Compound, Case, Functional, Remark, O 1s XPS binding energy shift (initial-state approximation) referenced to the mean of all O sites in the defect-free film [eV], "ΔE_B(O 1s, initial state) with respect to the same site in the defect-free cell [eV]"
amorphous InGaZnO4 quenched at 3 K/ps, "O atom (bonded to 3 Ga; 2.73 Å from the defect) at an O vacancy (charge +2; the missing O was bonded to 1 In, 1 Ga and 1 Zn; nearest metals Ga at 2.2 Å, In at 2.3 Å, Zn at 2.3 Å, Zn at 2.7 Å and Zn at 3.2 Å)", r²SCAN, "not checked against measurements; a learned potential made the glass; without the cell's charged background, about 0.2 eV higher per unit of positive charge; with the core hole its sign may differ", 0.75, 0.42